HSE06@PBE predicts that K2Te(111) (space group No. 225) (19.0 Å film) has an EA of 1.3 eV. r2SCAN+D4 predicts that a sheet of SbBr3 (space group No. 148) (4 layers) has an EA of 3.9 eV. PBE gives ordered Ga0.8Al0.2P(100) (space group No. 119) (7.8 Å film) an EA of 4.1 eV. HSE03 predicts that the (010) surface of Cu2SnS3 (space group Cc) (17.1 Å film) has an EA of 4.8 eV. r²SCAN gives a sheet of WMoS2Te2 (remark: doubtful) an EA of 4.8 eV. PBEsol predicts that a sheet of In5GaSe6 (remark: doubtful) has an EA of 4.3 eV. r2SCAN+D3(BJ) gives a sheet of monoclinic GeAs (1 layer) an EA of 3.7 eV. HSE06 gives a (010) film of ordered Sn0.5Si0.5O2 (about 9 Å thick ({100} on the underlying tetragonal axes), with S for the outermost O) an EA of 3.8 eV.